When a neutral Cs vacancy defect in orthorhombic Cs2MgPb intermetallic [Cmcm] (32-atom supercell, referenced to the pure elements) is calculated with HSE06 hybrid DFT (remark: doubtful: it includes the strain energy of another functional's geometry), the ΔEf is 1.07 eV.
When a Hg substitutional on Zn in monoclinic ZnCu2GeSTe3 [Cm] (substitution level 1/4) is calculated with BEEF-vdW, the average DOS within approximately ±0.4 eV of the Fermi level is 0.151 states/eV per atom.
When a sheet of CoSb2F12 [P-1] (2 layers) is calculated with r2SCAN+rVV10, the ionization potential is 8.35 eV.
We ran DFT (PBEsol) on rhombohedral gold indium tin antimonide (Au2InSn2Sb) [R3m] and found that its average DOS within approximately ±0.4 eV of the Fermi level is 0.410 states/eV per atom.
We ran SOGGA on a (100) film of LaAg2Zn2 (about 8 Å thick (on the ordered crystal's own axes), with Cu for the outermost Ag) (remark: doubtful) and found that its average DOS within approximately ±0.2 eV of the Fermi level is 0.605 states/eV per atom.
We ran HSE06 hybrid DFT on the (0 1 0) surface plane of orthorhombic calcium silver antimonide (CaAgSb) [Pnma] (d_slab = 4.6 Å) and found that its calculated energy band gap is 1.00 eV.
When IrCo2 [P-6m2] is calculated with DFT (PBEsol) (remark: not the ground state), the lattice parameter along the a axis is 2.607 Å, the lattice parameter c is 12.12 Å, the density ρ is 14.43 g/cm3, the average nearest-neighbor distance is 2.493 Å and the minimum interatomic distance is 2.431 Å.
When a Cu substitutional on Si in eulytine (Bi4Si3O12) (substitution level 1/6) is calculated with LDA+U (remark: doubtful), the total spin moment per cell is 0.478 Bohr magnetons and the largest atomic spin magnetic moment is 0.050 Bohr magnetons.
We ran HSE06 hybrid DFT on the (101) surface of Sc5Ru4In [P4/mmm] (9.4 Å film) and found that its WF is 3.59 eV.
When a neutral C vacancy defect in a sheet of Ta3CSe3 (28-atom supercell, referenced to the pure elements) is calculated with BEEF-vdW (remark: doubtful: it includes the strain energy of another functional's geometry), the ΔEf is 2.24 eV.
When a neutral Zr antisite on the Ta site in tetragonal Zr2TaRh intermetallic [P4/mmm] (simulation box of 32 atoms) is calculated with PBEsol+DMFT, the largest lasting magnetic moment of any d shell in the paramagnetic regime is 0.055 Bohr magnetons and the max. d-shell μ_inst is 1.219 Bohr magnetons.
When CaYO4 [Cm] is calculated with DFT (PBEsol), the θD^el is 391.0 K.
When the (001) surface of LiCaAs [Pnma] (15.7 Å film) is calculated with HSE06 hybrid DFT, the average nearest-neighbor distance is 2.697 Å, the vertical distance between the film's topmost and bottommost nuclei is 14.52 Å and the minimum interatomic distance is 2.544 Å.
We ran DFT (PBEsol) on the (1 1 0) surface plane of cubic MgScAu2 intermetallic [Fm-3m] (d_slab = 14.0 Å) and found that its average DOS within approximately ±0.2 eV of the Fermi level is 0.566 states/eV per atom.
When a rhombohedral Ga4HgSb4Te(11-20) slab [R3m] (d_slab = 8.7 Å) is calculated with r2SCAN+SOC (remark: doubtful: it includes the strain energy of another functional's geometry), the specific surface energy is 0.44 J/m².
We ran HSE06+D3(BJ) on a neutral F vacancy defect (site 3 of 6) in triclinic AuSb2F12 [P-1] (simulation box of 30 atoms) (remark: doubtful: a missing or small moment may come from starting with too little spin, or none) and found that its average DOS within approximately ±0.4 eV of the Fermi level is 0.182 states/eV per atom.
We ran DFT-LDA on a Cd substitutional on Tl (12-fold site) in monoclinic silver thallium telluride (AgTl3Te2) [P21/c] (substitution level 1/12) (remark: doubtful: it includes the strain energy of another functional's geometry) and found that its substitution energy E_sub is 0.72 eV.
We ran HSE06 hybrid DFT on the (100) surface of SrFeB [P4/nmm] (5.5 Å film) and found that its average DOS within approximately ±0.2 eV of the Fermi level is 0.309 states/eV per atom, its degree of spin polarisation around EF is 37.67 % and its largest atomic spin magnetic moment is 2.327 Bohr magnetons.
We ran SCAN+rVV10 on an Al substitutional on Si in orthorhombic InCuSiO4 [Imma] (substitution level 1/6) and found that its total spin moment per cell is 0.999 Bohr magnetons and its largest atomic spin magnetic moment is 0.252 Bohr magnetons.
We ran WC on monoclinic Sn5CdTe2S4 [C2/m] (remark: doubtful: it includes the strain energy of another functional's geometry) and found that its ΔHf is -0.41 eV/atom.
We ran HISS on a neutral Mg vacancy defect (next to 12 Mg) in hexagonal Mg14CuAl intermetallic [P-6m2] (simulation box of 48 atoms) and found that its average DOS within approximately ±0.4 eV of the Fermi level is 0.286 states/eV per atom.
We ran DFT-LDA on P substituting for S in Na2BeS2 [C2/c] (1 in 12) and found that its total spin moment per cell is 1 Bohr magnetons and its largest atomic spin magnetic moment is 0.246 Bohr magnetons.
We ran r2SCAN+SOC on an Au substitutional on Ni in tetragonal NbNi2Al intermetallic [P4/mmm] (12.5% Au doping) and found that its average DOS within approximately ±0.4 eV of the Fermi level is 0.688 states/eV per atom.
We ran r2SCAN meta-GGA on the (1 0 0) surface plane of tetragonal Y2ScIn2 intermetallic [P4/mbm] (d_slab = 3.9 Å) and found that its WF is 3.23 eV.
When a Zn substitutional on Si (site 5 of 5) in trigonal cobalt platinum nickel silicide (CoPtNi2Si5) [P3m1] (substitution level 1/20) is calculated with DFT (PBEsol), the average DOS within approximately ±0.4 eV of the Fermi level is 0.393 states/eV per atom.
We ran HSE03 on a Sb substitutional on Ta in gamma′-Co3Ta (substitution level 1/8) and found that its average DOS within approximately ±0.4 eV of the Fermi level is 0.400 states/eV per atom.
We ran HSE12s on a free-standing 2D crystal of monoclinic tantalum molybdenum selenide (TaMoSe4) [Pm] (1-layer-thick film) and found that its calculated energy band gap is 0.00 eV.
We ran DFT (PBEsol) on the (110) surface of Ir5Rh [Amm2] (4.6 Å film) and found that its calculated energy band gap is 0.00 eV.
When monoclinic Ba2GeO2S2 [P21/m] is calculated with DFT (PBEsol), the ΔHf is -2.04 eV/atom.
When the (10-10) surface plane of hexagonal Zr2TiAl3 intermetallic [P63/mmc] (d_slab = 4.7 Å) is calculated with HSE06 hybrid DFT, the average DOS within approximately ±0.2 eV of the Fermi level is 0.962 states/eV per atom.
We ran r2SCAN+SOC on the (1 0 0) surface plane of orthorhombic barium strontium chloride (Ba2SrCl6) [Immm] (d_slab = 10.1 Å) and found that its specific surface energy is 0.29 J/m².
We ran DFT-LDA on a Pb substitutional on Pt (next to 3 Al and 5 Ru) in monoclinic Ru3Pt4NiAl4 intermetallic [Cm] (substitution level 1/12) and found that its average DOS within approximately ±0.4 eV of the Fermi level is 0.725 states/eV per atom.